monoclinic Ti3Al3La5O18 (C2/m), (10-1) face / DFT (r2SCAN) / surface energy 1.3 J/m²
PbCdI4 (I41/a), (211) surface / r2SCAN+rVV10 / surface energy 0.3 J/m²
Ca4Cd3ZnHf8O24 (Pm), (010) surface / DFT (r2SCAN) / ionization potential 6.0 eV
triclinic HfBa4N4 (P-1) / hybrid DFT (HSE06) / calculated least direct gap 1.84 eV / calculated band gap with spin-orbit coupling 1.82 eV
orthorhombic ZrPtCe3O9 (Fmmm) / hybrid DFT (HSE06) / calculated band gap 1.9 eV
tetragonal Pt2W2Ta (P4/mmm) / DFT (r2SCAN) / density 19.42 g/cm³ / energy above competing phases 190 meV/atom / cohesive energy 7.35 eV/atom / states at Fermi level 0.75 per eV per atom
hexagonal GaCo3Sc2 (P63/mmc), (10-12) face / RPBE (remark: on (10−12), next to Co and Sc) / energy of N2's fragments side by side in RPBE -1.18 eV
orthorhombic NbTl3S4 (Pnma), (111) face / r2SCAN+rVV10 / surface energy 0.3 J/m²
Pr2TiN3 (C2/c) / DFT (r2SCAN) / shear modulus 67 GPa / Young's modulus 172 GPa
tetragonal SnMg2GeP4 (I-4) / hybrid DFT (HSE06) / calculated least direct gap 2.27 eV / density 3.22 g/cm³ / energy above competing phases 6 meV/atom
monoclinic Ta3FeCa3RbO13 (P21) / DFT (r2SCAN) / bulk modulus 96 GPa
orthorhombic AlTlO2 (Pna21), (121) face / DFT (r2SCAN) / surface energy 1.0 J/m²
Cd3ZnO4 (Pmn21), F on O's site / derived from HSE06, and from a hydrogen-like model (on r2SCAN+rVV10's band mass), and from the study of a defect (r2SCAN+rVV10, against HSE06's band edges) / formation energy of the ionised donor at the conduction-band bottom -0.86 eV
cubic Na3SF (Pm-3m) / DFT (r2SCAN) / energy of formation -1.9 eV per atom
triclinic CoTa2F12·2H2O (P-1) / r2SCAN+rVV10 / elongation of the equilibrium shape 1.24 / flatness of the equilibrium shape 1.65 / share of the equilibrium shape on its main form of face 39 % / mean surface energy of the equilibrium shape 0.21 J/m² / formation energy of a 5 nm particle -2.635 eV per atom / sphericity of the equilibrium shape 0.85
monoclinic lutetium carbodiimide (C2/m) / DFT (r2SCAN) / calculated least direct gap 3.05 eV